DFT results

crystal  space group  system  functional  result
Al1 B2 In1 P4  Pmm2  under 5 GPa pressure  GW (G₀W₀@HSE06)  theoretical min. direct gap 1.263 eV
sodium lutetium niobium oxide (NaLu₂NbO₆)  R3  -  HSE03+SOC  theoretical min. direct gap 5.253 eV; GH 59.20 GPa; Young's modulus (Voigt–Reuss–Hill average) 150.4 GPa; elastic stiffness constant C11 224.2 GPa; elastic stiffness constant C12 101.7 GPa; elastic stiffness constant C13 51.17 GPa
lithium silver iodide (LiAg₃I₄)  I4̄2m  +1% biaxial strain parallel to (001)  HISS+SOC  theoretical min. direct gap 3.185 eV
Pb4 Se1 Sn1 Te4  C2/m  -1% [001] uniaxial strain  PBEsol  theoretical min. direct gap 0.327 eV